Calculated properties

Crystal & Symmetry & Theory & Remark & Result \\
\hline
HgIn2Se2Te2 & C2 & PET-OMat-S (machine-learned potential) & - & shear modulus (Hill average) 12.61 GPa; Young's modulus (Hill average) 31.97 GPa; Poisson's ratio (Hill average) 0.268; longitudinal speed of sound in a polycrystal 2.604 km/s; transverse speed of sound in a polycrystal 1.465 km/s; elastic Debye temperature 149.7 K \\
CsAlC2S5O & P1 & SevenNet-0 (machine-learned potential) & - & shear modulus (Hill average) 9.47 GPa; Young's modulus (Hill average) 24.90 GPa; highest zone-centre vibration of the computed cell 1283 cm⁻¹; energy of mixing from CsAlC2O6 and CsAlC2S6 in the R-3 structure 22.08 meV/atom; Poisson's ratio (Hill average) 0.314; longitudinal speed of sound in a polycrystal 3.656 km/s \\
LaNbSe4 & C2/c & MACE-MPA-0 (machine-learned potential) & - & shear modulus (Hill average) 13.35 GPa; Young's modulus (Hill average) 36.23 GPa; Poisson's ratio (Hill average) 0.356; longitudinal speed of sound in a polycrystal 3.276 km/s; transverse speed of sound in a polycrystal 1.548 km/s; elastic Debye temperature 172.4 K \\
KNaS & P63/mmc & MACE-MPA-0 (machine-learned potential) & - & shear modulus (Hill average) 15.53 GPa; Young's modulus (Hill average) 38.11 GPa; elastic constant C11 56.46 GPa; elastic constant C12 21.75 GPa; elastic constant C13 13.14 GPa; elastic constant C33 23.74 GPa \\
K2SrOsO6 & Fm-3m & r2SCAN & - & shear modulus (Hill average) 36.15 GPa; Young's modulus (Hill average) 94.58 GPa; elastic constant C11 188.5 GPa; elastic constant C12 28.96 GPa; elastic constant C44 19.91 GPa \\
CuSnBi & P6_3mc & PET-OMAD-S (machine-learned potential) & - & shear modulus (Hill average) 14.68 GPa; Young's modulus (Hill average) 40.45 GPa; elastic constant C11 76.12 GPa; elastic constant C12 43.56 GPa; elastic constant C13 48.48 GPa; elastic constant C33 63.91 GPa \\
Ga3VO7 & R3m & PET-OMat-S (machine-learned potential) & - & shear modulus (Hill average) 49.83 GPa; Young's modulus (Hill average) 132.3 GPa; elastic constant C11 182.7 GPa; elastic constant C12 86.34 GPa; elastic constant C13 102.1 GPa; elastic constant C33 211.1 GPa \\
AuMn2Zn & I-4m2 & MACE-MPA-0 (machine-learned potential) & not the ground state & shear modulus (Hill average) 38.10 GPa; Young's modulus (Hill average) 101.3 GPa; elastic constant C11 135.8 GPa; elastic constant C12 100.4 GPa; elastic constant C13 83.45 GPa; elastic constant C33 105.0 GPa \\
Ga2Al2AsSb3 & P3m1 & PET-OMat-S (machine-learned potential) & - & shear modulus (Hill average) 28.36 GPa; Young's modulus (Hill average) 71.14 GPa; elastic constant C11 88.18 GPa; elastic constant C12 32.31 GPa; elastic constant C13 22.06 GPa; elastic constant C33 105.1 GPa \\
SrBO3 & P1 & MACE-MPA-0 (machine-learned potential) & - & shear modulus (Hill average) 27.46 GPa; Young's modulus (Hill average) 71.04 GPa; Poisson's ratio (Hill average) 0.293; longitudinal speed of sound in a polycrystal 5.261 km/s; transverse speed of sound in a polycrystal 2.844 km/s; elastic Debye temperature 389.1 K \\
Li2CuRh3S6 & R-3 & PET-OMat-S (machine-learned potential) & - & shear modulus (Hill average) 25.95 GPa; Young's modulus (Hill average) 70.74 GPa; highest zone-centre vibration of the computed cell 356.3 cm⁻¹; Poisson's ratio (Hill average) 0.363; longitudinal speed of sound in a polycrystal 4.851 km/s; transverse speed of sound in a polycrystal 2.250 km/s \\
Ta2Ni3Rh & R-3m & SevenNet-l3i5 (machine-learned potential) & - & shear modulus (Hill average) 66.32 GPa; Young's modulus (Hill average) 180.9 GPa; elastic constant C11 360.7 GPa; elastic constant C12 199.9 GPa; elastic constant C13 181.3 GPa; elastic constant C33 227.2 GPa \\